Computed values

Calculations on B diffusing interstitially in m-hafnium oxide (path: the lowest for long-range travel along one line, charge +3) with DFT-PBEsol (remark: a rival form or path lies close; not checked against measurements) yield a lowest principal value of the saddle's elastic dipole less the ground state's orientation average (positive if it expands the crystal) of -11.7 eV, a middle principal value of the saddle's elastic dipole less the ground state's orientation average (positive if it expands the crystal) of -5.0 eV and a highest principal value of the saddle's elastic dipole less the ground state's orientation average (positive if it expands the crystal) of 4.7 eV.
Calculations on He diffusing interstitially in HZO (No. 7) (an ordered alloy, path: the lowest for long-range travel within one plane, charge 0) with hybrid DFT (HSE06) (remark: a rival form or path lies close; not checked against measurements) yield a lowest principal value of the saddle's elastic dipole less the ground state's orientation average (positive if it expands the crystal) of -9.5 eV, a middle principal value of the saddle's elastic dipole less the ground state's orientation average (positive if it expands the crystal) of -2.0 eV and a highest principal value of the saddle's elastic dipole less the ground state's orientation average (positive if it expands the crystal) of 3.7 eV.